When solid Gd(C12H22NO2)3 (C12H22NO2 has SMILES CCC(C=C([O-])C(C)(C)C)=NCCOC) (molecular crystal, space group P-1, Z = 2 in the primitive cell, hypothetical structure based on the Nd analogue) is calculated with r²SCAN+rVV10//rev-vdW-DF2 (remark: the same calculation in rev-vdW-DF2 missed its lab check on differences between like compounds), the enthalpy of sublimation at 298 K is 191.3 kJ/mol.

When substitutional Co on the Si site (Co(Si)) in 3C-silicon carbide (polytype: 3C, defect charge: -2, total spin: 3/2, approx. defect point group: Td) is calculated with DD-PBE0 on HSE06 geometries, the combined contribution of all carbon atoms to the net spin magnetisation is 0.44 electrons, the combined contribution of all cobalt atoms to the net spin magnetisation is 2.29 electrons and the combined contribution of all silicon atoms to the net spin magnetisation is 0.27 electrons.

When a Sc–Ti defect pair (Sc(Hf)–Ti(Hf)) in monoclinic hafnium oxide (charge 0, spin 1/2, about C1 symmetry, nucleus: O with 2 Hf at 2.04 to 2.05 Å and 1 Sc at 2.12 Å, 2.7 Å from the atom with the most spin) is calculated with r²SCAN on HSE06 geometries (remark: a lower, rearranged state exists; in a test radical the isotropic part was over 25% off the all-electron value), the isotropic ¹⁷O hyperfine constant A_iso is -12.5 MHz and the axial component of the ¹⁷O hyperfine tensor, (A∥ − A_iso)/2 is -13.3 MHz.

We ran DFT (PBEsol) on the band of the antisymmetric C-H stretch of CH3 bonded to Al and Mo (one mode per cell) at the reacting site after the step AlHMe2 → AlMe2* + H* on bare Mo(110) (1.1 nm² cell) (remark: the product may have lower forms) and found that its ⟨d⟩ of the stretching bonds is 1.104 angstrom.

We ran RPBE ΔSCF on r²SCAN+rVV10 geometries on a surface Co atom (bonded to 9 Co, and to C and O of the adsorbate; level with the adsorbate-free surface's top heavy atom; one of 2 alike) beside intact adsorbed CoCp(CO)2 on bare Co(0001) slab (adsorbed at an areal density of 1.19/nm²) (remark: its lab check passed, but had no case like this; about the mean of a spin-split line) and found that its EB(Co 2p3/2) − EB(substrate Co 2p3/2) is -0.08 eV.

When the reaction Ni(CH2CHCH2)(Cp)* → Ni(CH2CHCH2)* + (Cp)* on Al/Ni-terminated NiAl(110) precovered with 2.1 CH3CH(CH2)CH3 per nm² (surface cell area 0.94 nm²) is calculated with rev-vdW-DF2 (remark: this method missed its lab check on clean surfaces' barriers; DFT didn't follow the whole path), the barrier height from the adsorbed reactant to the transition state is 0.85 eV and the ETS relative to the gas-phase reactant is 0.14 eV.

We ran LAK on r²SCAN geometries on an O atom (bonded to 2 Ga and 2 Zn; 2.47 Å from the defect) (the higher in coupling of 2 such) at an O vacancy with one H 2.5 Å away (charge -1; as H on metal; the missing O was bonded to 2 Ga and 2 Zn; the metals nearest to the vacant site are Zn at 1.6 Å, Ga at 2.1 Å, Ga at 2.2 Å, Zn at 2.4 Å and Ga at 3.6 Å) in amorphous Ga-Zn oxide (Ga:Zn = 2:1) (remark: such values missed their lab check; a learned potential made the glass; metals trap two of the electrons) and found that its ¹⁷O quadrupole coupling constant (C_Q) is -2.58 MHz.

When the third transition state in the aqueous cleavage of the Si-O bond of Si(OSiH3)3-OSiH3 (a cluster model of SiO2) by HF with H3PO4 (3 further explicit waters, etchant at 1 mol/L, its parts already together, associative path; at this point: Si-O breaks) is calculated with ωB97M-V/SMD//B3LYP-D4, the Wiberg bond order between the central Si and the leaving O is 0.17, the q_IAO(central Si) is 1.94 e and the charge of the departing O atom in the intrinsic atomic orbital basis is -0.86 e.

When RuCl2(CO)3 adsorbed on Al-terminated RuAl(100) precovered with 13.0 H per nm² (1.07 nm² cell) is calculated with r²SCAN+rVV10//rev-vdW-DF2 (remark: the same calculation in rev-vdW-DF2 missed its lab check on clean surfaces; the layer rearranges into a higher form than its reference, and a lower one may exist; it may split as it lands), the surface binding energy of the adsorbate, Eb (negative if bound) is -5.25 eV.

We ran HSE06 ΔSCF on r²SCAN+rVV10 geometries on an N atom (in C6H14N; bonded to 2 C, and to Ti of the surface) of the adsorbed product of the step SiH3* → SiH2* + H* (earlier: SiH3(NiPr2) dissociates at its bond to NiPr2) on clean anatase TiO2(101) surface (adsorbed at an areal density of 0.86/nm²) (remark: not checked against measurements; the product may have lower forms) and found that its N 1s binding energy shift relative to N bonded to 2 C and Si in gas-phase SiH3(NiPr2) is -0.91 eV.

When Au on Cd's site in wurtzite CdS in P63mc (with the pure elements as reservoirs) is calculated with rev-vdW-DF2 with HSE06 band edges (remark: not checked against measurements), the ΔHf (EF = E_VBM + Eg/2) is 2.46 eV and the stable charge state q at midgap EF is -1 e.

We ran DFT (r2SCAN) on Os in P63/mmc (in tension along [10-10], other stresses relaxed) (remark: past the first instability in r2SCAN) and found that its d_min(Os–Os) at peak stress (neighbor pairs of the unstrained lattice) is 2.63 angstrom and its longest Os–Os bond length at peak stress (bonds as defined in the unstrained crystal) is 3.09 angstrom.

We ran harmonic transition-state theory on optB88-vdW//rev-vdW-DF2 on the reaction Zr(CH3)2Cp2* + H* → Zr(CH3)Cp2* + CH4* on Si-terminated ZrSi2(021) (axes c < a < b) (remark: the same calculation in rev-vdW-DF2 missed its lab check on barriers) and found that its 200 °C forward rate constant per site at unit coverages, log10(k/s⁻¹) is -0.5, its 300 °C forward rate constant per site at unit coverages, log10(k/s⁻¹) is 1.8, its 400 °C forward rate constant per site at unit coverages, log10(k/s⁻¹) is 3.5 and its log₁₀(k_−1/s⁻¹), reverse step, per site with θ = 1 for each reacting adsorbate, T = 300 °C is -3.2.

We ran LAK with a full core hole on r²SCAN geometries on an O atom (neighbours In at 2.01 Å (which has 4 O), Zn at 2.01 Å (4 O), Zn at 2.12 Å (4 O), Zn at 2.27 Å (4 O); 2.29 Å from the defect) at an O vacancy (charge 0; the missing O was bonded to 1 In and 3 Zn; nearest metals Zn at 1.7 Å, Zn at 1.9 Å, Zn at 2.0 Å, In at 2.6 Å and Zn at 3.1 Å) in amorphous In-Zn-O with In:Zn = 1:5 (broadening = 1 eV, energy calibrated to expt. ZnO peak) (remark: not checked against measurements; a learned potential made the glass; it may ionize in a larger cell) and found that its O K-edge XAS peak cross-section (1st of 4 peaks) is 0.48 Mb, its cross section at the 2nd of 4 maxima in the O K-edge NEXAFS is 0.84 Mb, its maximum cross-section of the 3rd of 4 peaks in the O K-edge absorption spectrum is 0.65 Mb and its oxygen K-edge X-ray absorption cross section at peak 4 of 4 is 0.64 Mb.

When an m-ZrO2 (001) slab in vacuum (P21/c, 6 cation layers) (2×1 cell with bare faces: 2 Gd substituted for Zr, 1 V_O, 54 Å² cell, dopant layer = 2nd cation layer from the surface) is calculated with r²SCAN+rVV10 (remark: not checked against measurements; includes a lasting rearrangement of the host), the effective coordination number averaged over Gd sites is 6.0, the average length of the bonds formed by gadolinium is 2.312 angstrom, the average net Bader charge per Gd atom is 2.14 e, the minimum distance between gadolinium atoms is 4.82 angstrom, the minimum distance r_min from Gd to the O vacancy site is 2.07 angstrom and the mean change of the bond vectors well away from the dopants is 0.02 angstrom.

When a Be–Cl defect pair (Be(Ga)–Cl(O)) in monoclinic gallium oxide (lowest-energy configuration for each charge state) is calculated with DD-r²SCAN (remark: not checked against measurements), the Ω_rel at q = 0 is 1.2 Å^3, the biaxial strain coefficient of the formation energy, (001) plane, tensile strain positive, charge state q = 0 is 77 meV/% and the dE_f/dε (uniaxial stress ∥ [100], tensile ε > 0, q = 0) is 33 meV/%.

We ran r²SCAN+rVV10//rev-vdW-DF2 on the reaction SiH3Cl* → SiH3* + Cl* on Si-terminated tetragonal WSi2(112) precovered with 16.9 F per nm² (1.24 nm² cell) (remark: the same calculation in rev-vdW-DF2 missed its lab check on clean surfaces' barriers; the layer has a lower arrangement that the search missed; the surface itself rearranges; the layer rearranges into a higher form than its reference, and a lower one may exist; may include a further rebuilding of the surface; it binds differently on the clean surface) and found that its transition-state destabilisation relative to the clean surface, both energies referenced to the gas (positive = less stable) is 3.96 eV.

We ran hybrid DFT (HSE06) on near-interfacial In_i defect in an a-HfO2/a-In3GaZn2O8 stack (interface 1, 0.7 Å deep in a-In3GaZn2O8, charge +3 bonded to 5 O, charge +1 bonded to 1 Hf + 3 O + 1 Zn) (remark: one site in one model; this method missed its lab check) and found that its a_iso (115In, atom with the most spin, q = +2) is 6772.5 MHz.

We ran r²SCAN ΔSCF on r²SCAN+rVV10 geometries on a surface Cu atom (bonded to 8 Cu, and to Cl of the adsorbate; 0.1 Å above the adsorbate-free surface's top heavy atom; one of 6 alike) beside reacted Si2Cl6 (split into Cl5Si2 (on Cu) and Cl (on Cu)) on bare Cu(100) slab (adsorbed at an areal density of 0.99/nm²) (remark: its lab check passed, but had no case like this; other products may be lower) and found that its Cu 2p3/2 binding energy (referenced to the Fermi level, calibrated to one measured line) is 932.50 eV, its EB(Cu 2p3/2) − EB(substrate Cu 2p3/2) is -0.31 eV, its initial-state contribution to the Cu 2p3/2 core-level shift relative to the substrate peak is -0.59 eV and its screening component of the substrate-referenced copper 2p3/2 binding-energy shift is 0.28 eV.

When Mg on Al's site next to N on O's site in α-Al2O3 in R-3c (charge +3, spin 1/2, about C1 symmetry, nucleus: Al with 6 O at 1.79 to 2.15 Å, 2.56 Å from the atom with the most spin) is calculated with hybrid DFT (HSE06) (remark: the isotropic part lacks core polarization), the a_iso(²⁷Al) is 3.22 MHz and the axial part b of the aluminum-27 hyperfine interaction (A∥ = A_iso + 2b) is 1.40 MHz.

When Ag diffusion via vacancies in Al1 Os1 in Pm-3m, #221 (replacing osmium, with an osmium-site vacancy as its partner) is calculated with PBEsol on r²SCAN geometries (remark: the same calculation in r2SCAN missed its lab check; an upper bound), the activation energy for diffusion with a frozen-in vacancy concentration is 2.92 eV.

When S on As's site next to interstitial H in zinc-blende GaAs in F-43m (charge 0, C3v symmetry) is calculated with RPBE at r²SCAN's lattice, the d(H–Ga) at the defect (64-atom host supercell, 1 k-point) is 1.632 angstrom and the average S–Ga bond length (3 bonds of the defect S, 64-site supercell, single k-point) is 2.390 angstrom.

We ran transition-state theory on r²SCAN+rVV10 on the reaction Si-H + NH3 → Si-NH2 + H2 of one molecule with one Si-H bond in a-Si:H with C_H = 10 at.% (simulation cell: H12Si108) (cleaving one typical 1.5 Å bond, attacked Si center with r_Si–H = 1.50 Å and r_Si–Si = 2.35/2.36/2.36 Å, leaving H coordinated by 1 Si) (remark: not checked against measurements; a learned potential made the glass; some cells of the glass have a lower form; the highest of 2 saddles; no tunnelling or back reaction) and found that its log10(r/s⁻¹) for the per-bond rate r at 400 °C and an equilibrium gas pressure of 1 bar is -6.5 and its log10(r/s⁻¹) for the per-bond rate r at 900 °C and an equilibrium gas pressure of 1 bar is -1.6.

We ran r²SCAN molecular dynamics on the recoil ejection of H from the surface of a-InGaZnO4 with OH (reconstructed) (outermost H atom with 1 H-O bond to the surface, 6.049 eV recoil along the outward surface normal, 1.16 nm² cell, 0 K, single trajectory) (remark: a learned potential made the glass) and found that its ΔE_pot(t = 1.67 fs) is 1.80 eV, its ΔE_pot(t = 3.85 fs) is 3.89 eV, its ΔE_pot(t = 7.53 fs) is 4.85 eV and its ΔE_pot(t = 15.1 fs) is 5.14 eV.